Calculated properties

ScIn2AuO6 in P-1 by r2SCAN+D3(BJ) (remark: doubtful: it includes the strain energy of another functional's geometry) => ΔE_mix vs. P-1 Sc3AuO6 and P-1 In3AuO6 26.01 meV/atom